First-principles data

baddeleyite-type HfO2, Zr–F complex (Zr_Hf–F_O), charge 0, spin 1/2, on the O site with 3 Hf at a mean 2.08 Å, about C1 symmetry by r²SCAN on HSE06 geometries → spin population summed over all F atoms 0.05 electrons, spin population summed over all Hf atoms 0.21 electrons, spin population summed over all O atoms 0.26 electrons, spin population summed over all Zr atoms 0.47 electrons
dissociation of adsorbed ScBr3 to adsorbed ScBr2 and Br on Sc/Si-terminated ScSi(010) (unit cell with c < a < b) by RPBE//rev-vdW-DF2 (remark: this method puts whole depositions too far uphill) → Δ_rE for separately adsorbed species 0.36 eV
O dangling bond (backed by one Si) with added H near the interface of amorphous SiO2 on monolayer MoS2, 3.4 Å into the amorphous SiO2 from interface 2 by HSE06+D3(BJ) (remark: one site in one model; shallow levels aren't counted; a lower structure may be missing) → stable charge state q for all Fermi levels in the gap of the MoS2 monolayer 0.00 e
amorphous InGaO_x (In/Ga = 3/1), In atom (bonded to 5 O at 2.08 to 2.17 Å), defect-free, quenched sample 6 by HSE06 on r²SCAN geometries (remark: such values missed their lab check, which had only other elements; a learned potential made the glass) → ¹¹⁵In quadrupolar coupling constant C_Q 263 MHz
ScAl (Pm-3m), unsupported Ø 1.52 nm nanowire with [100] axial orientation, made, 32 atoms per repeat, as Al16Sc16, 300 K, current along the wire by DFT (r2SCAN) (remark: not checked against measurements; magnetic here, unlike the bulk, perhaps spuriously) → ballistic conductance at -0.2 eV relative to the Fermi level 9.95 G₀, ballistic conductance at -0.1 eV relative to the Fermi level 9.05 G₀, ballistic conductance at +0.1 eV relative to the Fermi level 9.74 G₀, ballistic conductance at +0.2 eV relative to the Fermi level 9.87 G₀
wurtzite AlN with In on 12.5% of the cation sites and Gd on 12.5% of the cation sites, stress-free, one quasi-random Al36In6Gd6N48 cell, uniform polarization reversal through the layered hexagonal structure by HSE06 on r²SCAN+rVV10 geometries (remark: 4f levels left out) → theoretical E_g (at the transition state) 2.99 eV
zinc-blende SiGe (F-43m), P on Si's site next to a vacancy of Si, an ordered alloy, net spin 2 μB at charge -1 and 1 μB at charge -2 by DD-r²SCAN (remark: the same atoms are lower as another defect; the spin is unsure; such values missed their lab check) → vertical luminescence energy for conduction-band electron capture, initial defect charge -1 0.10 eV, vertical optical ionization energy, electron to the conduction band, initial charge state -2 0.44 eV, E_em for hole capture at q = -2 (vertical, if radiative) 0.66 eV, vertical photoionization energy for hole emission from charge state -1 1.00 eV
vertical heterostructure of one GaSe monolayer on one polar α-In2Se3-type In2Te3 monolayer, 2×2 on √3×√3 cells, rotated by 30°, the polar layer strained to fit, the polar layer's dipole towards GaSe, which lies on its fourfold side by rev-vdW-DF2 (remark: not checked against measurements) → vacuum-aligned CBM of GaSe (vacuum reference below the polar layer) -4.725 eV
a-GeSe2, reaction Ge-Se + NH3 → Ge-NH2 + H-Se of one molecule with one Ge-Se bond, at one 2.4 Å bond picked for a low product, with the attacked Ge bonded to 4 Se, and the leaving Se to 1 Se and 1 Ge at an angle of 108° to the bond by r²SCAN+rVV10 (remark: a learned potential made the glass) → zero-point correction ΔE_ZPE for the intact molecule adjacent to the bond before reaction (vs. isolated molecule and pristine glass) 0.11 eV, zero-point vibrational energy correction to the reaction energy (isolated molecule and bare glass as reactants) -0.02 eV
H3PO4-assisted hydrolysis of the Si-O bond of Si(CH2CH2CF3)(OH)2-OSiH3 in water (cluster model of a low-k film or silane monolayer), 3 further explicit waters, etchant at 1 mol/L, associative path by ωB97M-V/SMD//B3LYP-D4 (remark: this method missed its lab check) → Gibbs energy of activation at 25 °C taken as the largest increase from the reactants or any preceding minimum 99.0 kJ mol⁻¹, log10 k (Eyring, per bond, k in s⁻¹, 25 °C, 1 M etchant) -4.6, log10 k_Eyring (second order, per bond, k in L mol⁻¹ s⁻¹, dilute limit, 25 °C) -4.6
cubic BN (F-43m) doped with Be on 3.12% of the B sites (2.7×10²¹ cm⁻³), periodic array of neutral dopants, at the undoped r2SCAN lattice, no spin-orbit coupling by HSE06 on r²SCAN geometries (remark: not checked against measurements) → E_VBM − E_F (pristine host, rigid bands, equal hole concentration) 0.330 eV, g(E_F) of the undoped host in the rigid-band model at equal hole concentration 1.2e+22 per eV per cm³
ML TaOF2 (structure type: NbOI2), in a form with no polar shift, on its own relaxed lattice by DFT (PBEsol) (remark: not checked against measurements; it has no polar well) → total energy with respect to the polar structure 0.0 meV per 8-atom cell